Computed values

Crystal; Space group; Method; Remark; Result
Ti47VGe47B; Pm; r²SCAN; the magnetic order is undecided; "largest local moment 0.64 μB; μ_0M_s 0.00 T; abs((N_↑ − N_↓)/(N_↑ + N_↓)) at E_F 4 %"
TiNb3O4 (titanium niobium oxide); P-3m1; r²SCAN; -; "largest local moment 0.85 μB; μ_0M_s 0.00 T; abs((N_↑ − N_↓)/(N_↑ + N_↓)) at E_F 0.00 %; lowest energy among non-FM spin configurations, referenced to FM -29 meV per magnetic atom"